DFT results

the reaction Al(N(CH3)2)(Me-amd)* → Al(N(CH3)2)* + Me-amd* on Al/Sc-terminated Al3Sc(111), Me-amd: N,N'-dimethylacetamidinate
functional: RPBE//rev-vdW-DF2
remark: this method puts whole depositions too far uphill
reaction energy for separately adsorbed reactants and products: 0.76 eV

the reaction cyclo[CH(SiCl)CHCHCHCH]* → (Cp)* + SiCl* on Si-terminated TaSi2(10-12)
functional: rev-vdW-DF2
remark: not checked against measurements
reaction energy for separately adsorbed reactants and products: -0.06 eV

MoF4(ad) → MoF3(ad) + F(ad) on β-Mo2N(001) (Mo/N-terminated)
functional: rev-vdW-DF2
remark: this method puts whole depositions too far uphill
reaction energy for separately adsorbed reactants and products: 0.27 eV

borophosphosilicate glass with three B and two P to 14 Si (modelled as Si28B6P4O75), reaction B-O + HF → B-F + H-O of one molecule with one B-O bond, at one 1.35 Å bond picked for a low transition state, with the attacked B bonded to 3 O, and the leaving O to 1 B and 1 Si at an angle of 155° to the bond
functional: r2SCAN on r2SCAN+rVV10 geometries
remark: the same calculation in r2SCAN+rVV10 missed its lab check on reaction energies; the glass is a bond-switching model; other bonds change too; the molecule splits at another bond first
ΔE_r with respect to the isolated gas molecule and the empty glass host (exothermic if < 0): -0.71 eV

a-Al2O3 slab with 7.2 surface OH per nm², reaction Mo(MeCp)(CO)2(NO) → Mo(MeCp)(CO)(NO)* + CO (Mo(MeCp)(CO)2(NO) = dicarbonyl(methylcyclopentadienyl)(nitrosyl)molybdenum), surface cell area 1.11 nm²
functional: r2SCAN+rVV10
remark: not checked against measurements; one patch of a glass that a learned potential made; the slab has a lower form
ΔE_rxn (separated reactants → adsorbed products): -0.27 eV
ΔE_r for non-interacting reactants going to non-interacting products: -0.05 eV
by-product desorption energy: 0.22 eV

a-HfO2 slab with 6.7 surface OH per nm², reaction Hf(NMe2)4 → HfC8H24N4(H)* (in which the surface's O-H bond parts, with what it took from the surface in brackets; Hf(NMe2)4 = tetrakis(dimethylamido)hafnium) at a full inhibitor layer of (dimethylamino)trimethylsilane (bound by SiMe3(NMe2) + H* → SiC3H9* + C2H7N; 2.5 per nm²), surface cell area 1.19 nm²
functional: ωB97M-V//r2SCAN+rVV10
remark: not checked against measurements; a product has no bond to the surface, and might desorb; one patch of a glass that a learned potential made
ΔE_rxn (separated reactants → adsorbed products): -0.91 eV

CH3C(O)2CHC(CH2)O(a) → CH3C(O)2CC(CH2)O(a) + H(a) on the Rh(211) facet
functional: rev-vdW-DF2
remark: not checked against measurements
reaction energy for separately adsorbed reactants and products: 0.02 eV

CH2N(a) → HCN(a) + H(a) on the Ru(10-15) facet
functional: r2SCAN+rVV10//rev-vdW-DF2
remark: not checked against measurements
reaction energy for separately adsorbed reactants and products: -0.55 eV

the reaction MoOI* → MoO* + I* on Si-terminated hexagonal MoSi2(10-11)
functional: RPBE//rev-vdW-DF2
remark: this method puts whole depositions too far uphill; the surface itself rearranges
reaction energy for separately adsorbed reactants and products: 0.37 eV

dissociation of adsorbed CH3 into adsorbed CH2 and H on Mo(110) with 5.3 preadsorbed CH3 per nm², supercell area of 1.12 nm²
functional: RPBE//rev-vdW-DF2
remark: not checked against measurements; the layer rearranges into a higher form than its reference, and a lower one may exist
reaction energy for separately adsorbed reactants and products: -0.42 eV

F-terminated Si(100)-(2×1), one F per dimer atom, etch step (*Si)SiF3 → *SiF + SiF2(g) (SiF2 leaving; once the site has reacted with 2 F2; Ge in place of one of the site's Si neighbours), 1.18 nm² supercell
functional: ωB97M-V//r2SCAN+rVV10
remark: r2SCAN+rVV10 missed its lab check on desorption
ΔE to the separated products: 2.34 eV
E_des of the gaseous product: 0.33 eV

splitting of chemisorbed SiHF3 into adsorbed SiF3 and a hydrogen adatom on Si-terminated C54-type TiSi2(111)
functional: RPBE//rev-vdW-DF2
remark: not checked against measurements; a pose with a barely broken bond is lower
reaction energy for separately adsorbed reactants and products: -0.17 eV

a-SiO2 slab with 4.1 surface OH per nm², reaction O-[C3H9Si]* + Si2Cl6 → O-Si(SiCl3)Cl2* + [C3H9Si]Cl at a full inhibitor layer of (dimethylamino)trimethylsilane (bound by SiMe3(NMe2) + H* → SiC3H9* + C2H7N; 2.8 per nm²), less one molecule per cell,, surface cell area 1.45 nm²
functional: rev-vdW-DF2//r2SCAN+rVV10
remark: not checked against measurements; one patch of a glass that a learned potential made; the slab has a lower form
ΔE_rxn (separated reactants → adsorbed products): 0.43 eV
ΔE_r for non-interacting reactants going to non-interacting products: 0.25 eV

glassy HfAl2O5, reaction Hf-O + HF → Hf-F + H-O of one molecule with one Hf-O bond, one site picked for a low TS, d(Hf–O) = 2.01 Å, CN(attacked Hf) = 6 O, CN(leaving O) = 2 Al + 1 Hf, angles to the bond at O = 107°, 136°
functional: r2SCAN on r2SCAN+rVV10 geometries
remark: the same calculation in r2SCAN+rVV10 missed its lab check on reaction energies; a learned potential made the glass; other bonds change too; the search is unsure in glasses with a metal; the molecule falls apart with no barrier; the attacked bond doesn't fully break
ΔE_r with respect to the isolated gas molecule and the empty glass host (exothermic if < 0): -0.03 eV

clean (10-10)-oriented AlN surface, reaction Be (adatom) + Al (top layer) → Be (top layer) + Al (adatom) (an adatom's exchange into the top layer), 1.23 nm² supercell
functional: r2SCAN+rVV10
remark: not checked against measurements
energy of reaction: -0.52 eV

amorphous MoO3 with 4.1 OH per nm² (a model of molybdenum's native oxide), reaction O-H* + HfCl4 → O-HfCl3* + HCl at a full inhibitor layer of 3-hexyne (bound by hexyne + H* → C6H11*; 2.7 per nm²), less one molecule per cell,, 1.46 nm² cell
functional: optB88-vdW//r2SCAN+rVV10
remark: not checked against measurements; a surface atom is drawn up, over an unknown barrier; one patch of a glass that a learned potential made
ΔE_r for non-interacting reactants going to non-interacting products: -0.16 eV

a-Si3N4 slab terminated by NH2 (4.3 nm⁻²) and NH (4.3 nm⁻²), reaction [C5H7O2]* + Ru(PhEt)(Et-chd) → [C5H7O2]Ru(PhEt)* + Et-chd (Ru(PhEt)(Et-chd) = (1-ethyl-1,4-cyclohexadiene)(ethylbenzene)ruthenium) at a full inhibitor layer of acetylacetone (enol) (bound by Hacac + NH2* → C5H7O2* + NH3; 3.4 per nm²), surface cell area 1.16 nm²
functional: optB88-vdW//r2SCAN+rVV10
remark: not checked against measurements; its edge-sharing tetrahedra may be unusually reactive; one patch of a glass that a learned potential made; the slab has a lower form
ΔE_r for non-interacting reactants going to non-interacting products: 1.97 eV

the reaction Al(CH3)2* → Al(CH3)* + CH3* on Al-terminated RuAl(100)
functional: optB88-vdW//rev-vdW-DF2
remark: this method puts whole depositions too far uphill
reaction energy for separately adsorbed reactants and products: 0.33 eV

bond-breaking step that turns adsorbed CH3CHCHC into adsorbed CH2CHCHC plus hydrogen adatom on Al/Ir-terminated IrAl(110)
functional: r2SCAN+rVV10//rev-vdW-DF2
remark: not checked against measurements
reaction energy for separately adsorbed reactants and products: -0.46 eV

clean (100) facet of MgO, etch step SF4(g) → F (on 1 Mg) + SF3 (on 2 Mg and 1 O) (SF4 breaking its S-F bond), cell area 1.41 nm²
functional: RPBE//r2SCAN+rVV10
remark: not checked against measurements
E_rxn (product minus isolated reactants): -0.07 eV

reaction AlH(iPr-amd)* → Al(iPr-amd)* + H* on Al/Ni-terminated NiAl(110), iPr-amd: N,N'-diisopropylacetamidinate
functional: rev-vdW-DF2
remark: this method puts whole depositions too far uphill
reaction energy for separately adsorbed reactants and products: -0.09 eV

reaction MoH2Cp2* + H* → MoHCp2* + H2* on Si-terminated Mo3Si(110)
functional: rev-vdW-DF2
remark: this method puts whole depositions too far uphill
reaction energy for separately adsorbed reactants and products: -0.30 eV

clean (110) surface of tungsten, reaction [C5H4N]* + MoF6 → F* + [C5H4N]MoF5* at a full inhibitor layer of pyridine (bound by pyridine → C5H4N* + ½ H2; 4.7 per nm²), surface cell area 1.48 nm²
functional: rev-vdW-DF2//r2SCAN+rVV10
remark: not checked against measurements
ΔE_rxn (separated reactants → adsorbed products): -0.56 eV

cyclo[CH(SiCl3)CHCHCHCH]* ⟶ (Cp)* + SiCl3* on CoSi2(110) with mixed Co/Si termination
functional: r2SCAN+rVV10//rev-vdW-DF2
remark: not checked against measurements
reaction energy for separately adsorbed reactants and products: -0.49 eV